Y3Sc3In2N8 [P2/m] by WC => mh* (harmonic average over directions) 0.405 m0
hexagonal Sc4ZnC2Bi [P-6m2], (11-20) surface, 5.0 Å thick by GGA-PBEsol => E_surf 1.54 J m-2
orthorhombic Cd2HgTe3 [Cmc21] by CAM-B3LYP (remark: doubtful: it includes the strain energy of another functional's geometry) => excess enthalpy over a mechanical mixture of P63mc HgTe and P63mc CdTe 1.380 meV atom⁻¹
W4B3 [C2/m] by r2SCAN+SOC => ΔEf -0.21 eV per atom
orthorhombic InGa2Al3As6 [Pmm2], neutral In-on-As antisite (In_As) (next to 4 Al), relative to the pure elements, supercell of 24 atoms by PET-OMat-S+D3(BJ) (machine-learned potential) => E_f 3.25 eV
Cs2La2Bi2Se [I4/mmm] by GGA-PBEsol (remark: doubtful: it relaxed to a cell whose proportions differ from the given one's by over 8%) => D(E) averaged from about 0.4 eV below to about 0.4 eV above EF 0.436 states/eV per atom
orthorhombic InGa5Al2N8 [C222] by HSE => computed largest energy gap near the Fermi level 3.027 eV, computed HOMO-LUMO gap 3.027 eV
Hg3ZnSe4 [I-42m], (100) surface, 6.0 Å film by LDA (remark: doubtful: it includes the strain energy of another functional's geometry) => E_surf 0.83 J m-2